First-principles data

the gas-phase reaction between TiI4 and CH3 yielding TiI3 and CH3I by abstraction was studied in ωB97X-D3(BJ), where its Hirshfeld charge q(Ti) in the first product equals 0.28 e, its length of the new carbon–iodine bond in the second reaction product equals 2.12 Å, its Mayer bond index for the C-I bond formed in the second product equals 1.05 and its q(C) (Hirshfeld, second product) equals -0.12 e.
Within ωB97X-D3(BJ), the abstraction reaction TiCl$_4$ + SiH$_3$ → TiCl$_3$ + SiH$_3$Cl in the gas phase is found to have a Hirshfeld charge q(Ti) in the first product of 0.49 e, a length of the new silicon–chlorine bond in the second reaction product of 2.05 Å, a Mayer bond index for the Si-Cl bond formed in the second product of 1.13 and a q(Si) (Hirshfeld, second product) of 0.34 e.
Within ωB97X-D3(BJ), the abstraction reaction TiF$_4$ + CH$_3$ → TiF$_3$ + CH$_3$F in the gas phase is found to have a Hirshfeld charge q(Ti) in the first product of 0.78 e, a length of the new carbon–fluorine bond in the second reaction product of 1.39 Å, a Mayer bond index for the C-F bond formed in the second product of 0.86 and a q(C) (Hirshfeld, second product) of -0.01 e.
the gas-phase abstraction Ti(N(CH3)2)4 + OH → Ti(CH3NCH2)(N(CH3)2)3 + H2O was studied in ωB97X-D3(BJ), where its Hirshfeld charge q(Ti) in the first product equals 0.40 e, its length of the new oxygen–hydrogen bond in the second reaction product equals 0.96 Å, its Mayer bond index for the O-H bond formed in the second product equals 1.00 and its q(O) (Hirshfeld, second product) equals -0.33 e.